| Compound | Space group | Theory | CIELAB lightness L* | CIELAB a* | b* value | CIELAB chroma |
|---|---|---|---|---|---|---|
| intermetallic Zn11GaSn | C2/m | DFT-r2SCAN | 95 | 0.00 | 0.00 | 0.00 |
| Ti5Ir6Zn | Immm | DFT-r2SCAN | 79 | 1 | 0.00 | 1 |
| intermetallic Li5Au6Sn | Immm | DFT-r2SCAN | 89 | 0.00 | 2 | 2 |
| Sr2Ge2Si | C2/m | DFT-r2SCAN | 69 | 1 | -3 | 3 |
| Ba3Ag4Ga4 | Immm | DFT-r2SCAN | 86 | -3 | 10 | 10 |
| barium iron phosphide (BaFe2P2) | I4/mmm | DFT-r2SCAN | 74 | -2 | 5 | 5 |
| Ba2In3Sn2 | C2/m | DFT-r2SCAN | 80 | 0.00 | -3 | 3 |
| hafnium telluride (HfTe) | I41md | DFT-r2SCAN | 72 | 3 | 1 | 3 |
| La2SrGeN | P4/mmm | r²SCAN+rVV10 | 69 | 3 | -6 | 7 |
| intermetallic Ag5Au7 | C2/m | DFT-r2SCAN | 93 | -4 | 38 | 38 |
| samarium osmium boride (SmOs2B2) | Fddd | DFT-r2SCAN | 77 | -3 | 8 | 9 |
| V2RuGa | Immm | DFT-r2SCAN | 80 | -1 | 0.00 | 1 |